DFT results

According to DD-PBE0 on HSE06 geometries, the complex formed by a substitutional P impurity at the Si site and a substitutional F impurity at the O site in zircon (ZrSiO4) (charge +1, spin 1/2, about Cs symmetry, nucleus: O with 1 Si at 1.64 Å and 2 Zr at 2.15 to 2.29 Å, 2.79 Å from the atom with the most spin, mean of 2 alike) (remark: this charge is never the stable one) has an isotropic hyperfine interaction with the oxygen-17 nucleus of -21.8 MHz, an A_dip(¹⁷O) (A∥ = A_iso + 2A_dip) of -7.99 MHz, a nuclear quadrupole coupling constant of ¹⁷O of -2.68 MHz and a net spin within the atom's Voronoi cell of 0.052 electrons. At the DFT-HSE06 level, Ca on Y's site next to N on O's site in cubic Y2O3 [Ia-3] (charge -1, spin 1/2, on the Y site with 6 O at a mean 2.28 Å, about C1 symmetry, nucleus: O with 3 Y at 2.21 to 2.29 Å and 1 Ca at 2.38 Å, 3.1 Å from the atom with the most spin) shows an isotropic hyperfine interaction with the oxygen-17 nucleus of -2.42 MHz, an A_dip(¹⁷O) (A∥ = A_iso + 2A_dip) of -2.04 MHz, a nuclear quadrupole coupling constant of ¹⁷O of -0.95 MHz, an EFG asymmetry (Vxx − Vyy)/Vzz of 0.46, a net spin within the atom's Voronoi cell of 0.011 electrons and a PAW-sphere p spin population of the atom of 0.009 electrons. At the DD-PBE0 on HSE06 geometries level, the complex formed by a substitutional Y impurity at the Al site and a substitutional Ga impurity at the Al site in α-aluminium oxide [R-3c] (charge +1, spin 1/2, about C1 symmetry, nucleus: O with 2 Al at 1.86 to 1.94 Å, 1 Ga at 1.94 Å and 1 Y at 2.13 Å, 2.32 Å from the atom with the most spin) shows an isotropic hyperfine interaction with the oxygen-17 nucleus of -31.6 MHz, an A_dip(¹⁷O) (A∥ = A_iso + 2A_dip) of -21.1 MHz, a nuclear quadrupole coupling constant of ¹⁷O of 2.86 MHz and a net spin within the atom's Voronoi cell of 0.118 electrons. According to DFT-HSE06, a substitutional Os impurity at the Si site in alpha-quartz silicon dioxide [P3221] (charge -1, spin 3/2, about C2 symmetry, nucleus: O with 2 Si at 1.60 to 1.62 Å, 4.36 Å from the atom with the most spin, mean of 2 alike) has an isotropic hyperfine interaction with the oxygen-17 nucleus of -0.43 MHz, an A_dip(¹⁷O) (A∥ = A_iso + 2A_dip) of -0.15 MHz, a nuclear quadrupole coupling constant of ¹⁷O of -4.98 MHz, an EFG asymmetry (Vxx − Vyy)/Vzz of 0.39 and a net spin within the atom's Voronoi cell of 0.002 electrons.